Simulation summary

With r²SCAN+rVV10, we obtain for Hg1 O3 V1(10-1) (No. 2) a surface energy of 0.57 J/m2.

With DFT-r2SCAN, we obtain for ordered Ta₄.₅Nb₃.₅C₆N₃(0001) (No. 162) a surface energy of 1.23 J/m2.

With DFT-r2SCAN, we obtain for La1 O4 V1(130) (No. 14) a surface energy of 0.65 J/m2.

With r²SCAN+rVV10, we obtain for the (10-12) surface of Sr3GaN3 (P63/m) a surface energy of 0.93 J/m2.

With DFT-r2SCAN, we obtain for H6 Mg1 S14 Sc8 Se2(001) (No. 5) a surface energy of 0.36 J/m2.

With DFT-r2SCAN, we obtain for Ga23 In8 Ir1 O48(11-1) (No. 1) a surface energy of 0.65 J/m2.

Calculations on Al2 Ga1 N3(010) (No. 36) with DFT-r2SCAN yield a surface energy of 2.23 J/m2.

With DFT-r2SCAN, we obtain for ordered Ga₀.₂₅Al₀.₇₅Sb(211) (No. 121) a surface energy of 0.70 J/m2.

Calculations on ε-InSe(10-13) with r²SCAN+rVV10 yield a surface energy of 0.63 J/m2.

With DFT-r2SCAN, we obtain for Al1 Cu1 Li1(101) (No. 74) a surface energy of 1.16 J/m2.

With DFT-r2SCAN, we obtain for In1 O4 P1(10-11) (No. 152) (remark: perhaps lowered by a distortion) a surface energy of 0.76 J/m2.

With DFT-r2SCAN, we obtain for Co1 Nb1 Si1(111) (No. 216) (spin-unpolarized) (remark: may be polar) a surface energy of 2.58 J/m2.

With DFT-r2SCAN, we obtain for Mo1 Ni1 Pd1(001) (No. 59) (spin-unpolarized) a surface energy of 2.09 J/m2.

Calculations on Ag1 F6 Ta1(110) (No. 132) with DFT-r2SCAN yield a surface energy of 0.21 J/m2.

With DFT-r2SCAN, we obtain for the (001) surface of Na2CuZnAl3Si2 (Imm2) a surface energy of 0.28 J/m2.

With DFT-r2SCAN, we obtain for the (110) surface of RbBiO2 (C2/c) a surface energy of 0.26 J/m2.

With r²SCAN+rVV10, we obtain for the (310) surface of Te2S (C2) a surface energy of 0.29 J/m2.

Calculations on ordered Ba₀.₂₅Sr₀.₇₅Te₀.₅Se₀.₅(11-20) (No. 160) with DFT-r2SCAN yield a surface energy of 0.67 J/m2.

Calculations on Fe1 Sn1 Ta1(210) (No. 216) with DFT-r2SCAN yield a surface energy of 2.08 J/m2.

With DFT-r2SCAN, we obtain for Na1 S3 Si1 Sr3(100) (No. 50) a surface energy of 0.48 J/m2.

Calculations on B1 Be2 H1 N3 Nd1(10-13) (No. 190) with DFT-r2SCAN yield a surface energy of 1.13 J/m2.

Calculations on Ca3 Ir1 N1(131) (No. 63) with DFT-r2SCAN yield a surface energy of 0.76 J/m2.

Calculations on the (112) surface of Ir4CuB3 (I4/mcm) with DFT-PBEsol yield a surface energy of 1.46 J/m2.

With DFT-r2SCAN, we obtain for Cu3 In5 S6 Sb2(110) (No. 217) (remark: may be polar) a surface energy of 0.46 J/m2.